Simulation summary

We ran r2SCAN on lithium metatantalate (LiTaO3) (R3c, rhombohedral) (LiNbO3-type, uniaxial compression along [2-1-10], other stress components relaxed) and found that its length of the most stretched Ta–O bond at 10% compressive strain is 2.207 Å, its length of the most stretched Ta–O bond at 12% compressive strain is 2.248 Å, its length of the most stretched Ta–O bond at 14% compressive strain is 2.296 Å, its length of the most stretched Ta–O bond at 15.4% compressive strain is 2.355 Å, its length of the most stretched Ta–O bond at 16% compressive strain is 2.378 Å and its length of the most stretched Ta–O bond at 17% compressive strain is 2.415 Å.